Simulation summary

[HSE06] MgBeCd4Se2Te4 (C2), +2% [010] uniaxial strain, lateral dimensions fixed: computed smallest direct gap = 1.679 eV
[PBE0] Ca4OS3 (Pmn21), +3.6% shear strain between [100] and [010]: computed smallest direct gap = 4.581 eV, energy relative to the unstrained cell = 0.429 meV/atom, shear stress = 0.152 GPa
[HSE06+D3(BJ)] W2MoS4Se2 (P-6m2): computed smallest direct gap = 1.857 eV
[PBE0] GaIn4As3P2 (R3m), at p = 1 GPa: computed smallest direct gap = 1.209 eV
[DD-r2SCANH] AlB2N3 (Imm2), at 10 GPa: computed smallest direct gap = 5.558 eV
[HSE06] MgRuO4 (magnesium ruthenium oxide) (Pnc2), biaxially strained by +1.6% in the (001) plane, cell otherwise fixed (remark: doubtful: it relaxed to a cell whose proportions differ from the given one's by over 8%): computed smallest direct gap = 1.147 eV, energy relative to the unstrained cell = 5.232 meV/atom, mean in-plane stress, positive in tension = 4.726 GPa
[LDA] Al5P3Se3 (Pmm2): computed smallest direct gap = 0.793 eV
[PBEsol+D3(BJ)] orthorhombic SiS2 (Ibam) (remark: doubtful: it relaxed to a cell whose proportions differ from the given one's by over 8%): computed smallest direct gap = 2.696 eV